First-principles data

Compound; Space group; experimental value; Theory; Elastic Debye temperature θD [K]
BeIn2SiN4; I-42m; -; DFT-r2SCAN; 575.1
fcc Co; -; Debye temperature 410 K (cubic); DFT-PBEsol; 533.0
Heusler Co2FeIn; Fm-3m; -; DFT-r2SCAN; 401.0
PdAg; Pmmn; -; rev-vdW-DF2; 274.3